First-principles data

[r2SCAN] LuIr2B2 (lutetium iridium boride) (No. 70): average volume per atom = 14.3 Å³/atom
[r2SCAN] Na2MgH4 (sodium magnesium hydride) (No. 55): average volume per atom = 12.0 Å³/atom